amorphous InGaZnO4 (cooled at 270 K/ps), Ga atom (bonded to 5 O; 3.47 Å from the defect) at an O vacancy (charge 0; the missing O was bonded to 2 In and 2 Zn; nearest metals Zn at 1.5 Å, Zn at 1.9 Å, In at 1.9 Å, In at 2.4 Å and Ga at 3.5 Å)
functional: HSE06 on r2SCAN geometries
remark: such values missed their lab check; a learned potential made the glass
quadrupole coupling C_Q of ⁷¹Ga: 23.5 MHz